## gaseous Ru(C2H4), name: (ethylene)ruthenium
CCSD(T)//ωB97X-D3(BJ) results
remark: not checked against measurements
vertical ionization energy: 6.90 eV
adiabatic ionization energy: 6.81 eV
vertical electron affinity: 0.55 eV
adiabatic electron affinity: 0.57 eV
anion vertical detachment energy: 0.55 eV

## gaseous BH2(SMe), name: (methanethiolato)borane
ωB97M-V//ωB97X-D3(BJ) results
remark: not checked against measurements
vertical ionization energy: 10.13 eV
adiabatic ionization energy: 9.68 eV